Computed values

## monoclinic Zn3Te2Se (space group No. 9)
r2SCAN+rVV10 results
rms displacement along one axis at 298 K (Zn): 0.118 Å
rms displacement along one axis at 298 K (Te): 0.101 Å
rms displacement along one axis at 298 K (Se): 0.100 Å

## ZnP2O6 (space group Cc)
r²SCAN results
rms displacement along one axis at 298 K (Zn): 0.115 Å
rms displacement along one axis at 298 K (P): 0.100 Å
rms displacement along one axis at 298 K (O): 0.141 Å

## triclinic BaDyFe4O7 (space group No. 1)
r2SCAN+U results
rms displacement along one axis at 298 K (Ba): 0.110 Å
rms displacement along one axis at 298 K (Dy): 0.079 Å
rms displacement along one axis at 298 K (Fe): 0.099 Å
rms displacement along one axis at 298 K (O): 0.108 Å

## monoclinic AgMnInTe3 (space group No. 8)
r2SCAN+rVV10 results
rms displacement along one axis at 298 K (Ag): 0.186 Å
rms displacement along one axis at 298 K (Mn): 0.148 Å
rms displacement along one axis at 298 K (In): 0.140 Å
rms displacement along one axis at 298 K (Te): 0.139 Å

## trigonal SrPtRuO6 (space group No. 149)
r²SCAN results
rms displacement along one axis at 298 K (Sr): 0.093 Å
rms displacement along one axis at 298 K (Pt): 0.071 Å
rms displacement along one axis at 298 K (Ru): 0.074 Å
rms displacement along one axis at 298 K (O): 0.099 Å

## MoO3 (space group P63)
r²SCAN results
rms displacement along one axis at 298 K (Mo): 0.068 Å
rms displacement along one axis at 298 K (O): 0.089 Å

## monoclinic ordered Sn0.5Ge0.5Te (space group No. 6)
r2SCAN+rVV10 results
rms displacement along one axis at 298 K (Sn): 0.119 Å
rms displacement along one axis at 298 K (Ge): 0.133 Å
rms displacement along one axis at 298 K (Te): 0.115 Å

## tetragonal K2HgSnSe4 (space group No. 121)
r2SCAN+rVV10 results
rms displacement along one axis at 298 K (K): 0.153 Å
rms displacement along one axis at 298 K (Hg): 0.168 Å
rms displacement along one axis at 298 K (Sn): 0.113 Å
rms displacement along one axis at 298 K (Se): 0.123 Å

## orthorhombic Sr5As2OSe (space group No. 36)
r2SCAN+rVV10 results
rms displacement along one axis at 298 K (Sr): 0.110 Å
rms displacement along one axis at 298 K (As): 0.105 Å
rms displacement along one axis at 298 K (O): 0.117 Å
rms displacement along one axis at 298 K (Se): 0.109 Å

## MgTi2VO6 (space group R3)
r2SCAN+U results
rms displacement along one axis at 298 K (Mg): 0.070 Å
rms displacement along one axis at 298 K (Ti): 0.060 Å
rms displacement along one axis at 298 K (V): 0.061 Å
rms displacement along one axis at 298 K (O): 0.070 Å

## trigonal BiMgIO6 (space group No. 149)
r²SCAN results
rms displacement along one axis at 298 K (Bi): 0.078 Å
rms displacement along one axis at 298 K (Mg): 0.077 Å
rms displacement along one axis at 298 K (I): 0.059 Å
rms displacement along one axis at 298 K (O): 0.087 Å